* S3SeTe2Zn6 (space group P3m1), -1.6% biaxial strain in the (0001) plane: PBEsol (remark: doubtful: the gap is so narrow that the bands may be inverted) electron effective mass m* 0.11 m_e
* titanium tungsten oxide TiWO5 (space group Pm), +2% biaxial strain in the (001) plane: r2SCAN (remark: doubtful) electron effective mass m* 0.81 m_e
* ordered GeSe0.75S0.25 (space group Cmc21): rev-vdW-DF2 electron effective mass m* 0.23 m_e
* cesium manganese chloride (space group R-3m), +3% uniaxial strain along [1-100]: PBEsol (remark: not the ground state) electron effective mass m* 1.46 m_e
* LuAlO3 (space group Imma), +3% shear strain between [100] and [010]: r2SCAN electron effective mass m* 0.72 m_e
* GaAl5P3As3 (space group P3m1), -1% biaxial strain in the (0001) plane: r2SCAN electron effective mass m* 0.33 m_e
* sodium titanium molybdenum oxide Na2TiMoO6 (space group R3), +3% biaxial strain in the (0001) plane: rev-vdW-DF2 electron effective mass m* 1.30 m_e
* Cs2HfCl3I3 (space group R3m): PBE (remark: doubtful) electron effective mass m* 1.82 m_e